Calculated properties

fluorinated (1̄11) facet of m-HfO₂ carrying 18.3 F per square nanometre, reaction Hf(NH2)* + 3 F* → Hf vacancy + HfF3(NH2)(g) at a top Hf atom (originally bonded to already come out onto the surface, 6.3 Å from its site, and has 6 F), in a rebuilt form of the surface, 1.31 nm² cell by rev-vdW-DF2//r2SCAN+rVV10 (remark: not checked against measurements; the surface has many rebuilt forms, and lower ones may exist; the surface is metastable, as it has a lower form) => desorption energy of the etch product 2.54 eV
lone Mo adatom on Mo(110) strained biaxially by +3% by r2SCAN+rVV10 => distance to the nearest Mo atom (at the easiest hop's saddle) 2.33 Å, height above the clean surface's outermost atom (at the easiest hop's saddle) 1.80 Å, Bader charge (at the easiest hop's saddle) -0.09 e, magnitude of its Hirshfeld spin moment (at the easiest hop's saddle) 0.00 μB
Ga(C₂H₅)₃ + SiH₄ → Ga(C₂H₅)₂(SiH₃) + C₂H₆ (silylation, gas phase) by transition-state theory with Eckart tunneling on ωB97M-V//ωB97X-D3(BJ) (remark: not checked against measurements) => log10 of the reaction probability per collision (100 °C, high-pressure limit) -22.7, log10 of the reaction probability per collision (200 °C, high-pressure limit) -18.9, log10 of the reaction probability per collision (300 °C, high-pressure limit) -16.2, log10 of the reaction probability per collision (400 °C, high-pressure limit) -14.4
InGaZnO₄ in the amorphous state, O atom (bonded to 1 In and 2 Ga; 3.60 Å from the defect) at an O vacancy holding one H (charge +1; as H on metal; the missing O was bonded to 3 In and 1 Ga; nearest metals Ga at 1.9 Å, In at 2.2 Å, In at 2.4 Å, In at 2.6 Å and Ga at 3.6 Å) by LAK on r2SCAN geometries (remark: such values missed their lab check; a learned potential made the glass) => quadrupole coupling C_Q of ¹⁷O 5.04 MHz
diamond cubic Si [Fd-3m], Zn on Si's site next to interstitial C, charge -1, spin 1/2, about C2v symmetry, nucleus: Si with 1 Zn at 2.29 Å and 3 Si at 2.32 to 2.33 Å, 3.5 Å from the atom with the most spin, mean of 2 alike by PBEsol on HSE06 geometries (remark: a lower, rearranged state exists) => net spin on the atom (in its Voronoi cell) 0.039 electrons
the reaction Ir(cod)(Cp)* + O* → Ir(Cp)* + cyclo[CH(O)CH2CH2CHCHCH2CH2CH]* on Ir(211), cod: 1,5-cyclooctadiene by optB88-vdW//rev-vdW-DF2 (remark: this method puts whole depositions too far uphill) => reaction energy (each species adsorbed separately) -2.42 eV
added fluorine atom in amorphous MoN, mean over cells by r2SCAN on a learned potential's geometries (remark: a learned potential made the glass) => mean hop length along the easiest endless path 1.3 Å
Cu (111), bare, reaction HfCp(NMe2)3 → C11H22HfN3* + H* (by C-H scission; HfCp(NMe2)3 = (cyclopentadienyl)tris(dimethylamido)hafnium) at a full inhibitor layer of ethanol (bound by EtOH → C2H5O* + ½ H2; 4.7 per nm²), 1.48 nm² cell, gas at 10 Pa by transition-state theory on optB88-vdW//r2SCAN+rVV10 (remark: not checked against measurements; a product has no bond to the surface, and might desorb; the inhibitors move aside, over an unknown barrier; with estimated vibrations) => log10 of the reverse rate constant in s⁻¹ (250 °C) 11.5
Rh_3 on clean α-Al₂O₃(0001), lowest heaped or upright form by r2SCAN+rVV10 => shortest Rh-Rh distance within the cluster 2.32 Å, shortest distance to a surface O atom 2.09 Å, net Bader charge on the cluster -0.18 e, net Hirshfeld spin moment on the cluster 2.9 μB, adhesion energy against the free cluster frozen in this shape (positive if bound) 3.47 eV
gas-phase reaction BMe2(NMe2) → BMe2 + NMe2 by r2SCAN-D4//PBE0-D3(BJ) (remark: not checked against measurements) => bond dissociation enthalpy at 298 K 476.7 kJ/mol
SiH₃ adsorbed on the Si-terminated (111) face of C54-type TiSi₂ after preadsorption of 7.3 Cl atoms per nm², 1.36 nm² cell by optB88-vdW//rev-vdW-DF2 (remark: the same calculation in rev-vdW-DF2 missed its lab check on clean surfaces; the surface itself rearranges; the layer rearranges into a lower form than its reference; an adsorbed state may be short-lived; the layer has a lower arrangement that the search missed; may include a further rebuilding of the surface) => formation energy (against SiH4(g) and H2(g)) -0.46 eV, change in adsorption energy from the clean surface (positive if weaker) -0.12 eV
N2 on Se's site in free-standing monolayer 2H-MoSe2 by rev-vdW-DF2 (remark: the same atoms are lower as another defect; such values missed their lab check) => transition level above valence band (+1/0) 0.22 eV, transition level below conduction band (+1/0) 1.27 eV, transition level relative to the vacuum level (+1/0) -5.31 eV, transition level above valence band (0/-1) 1.42 eV, transition level below conduction band (0/-1) 0.07 eV, transition level relative to the vacuum level (0/-1) -4.11 eV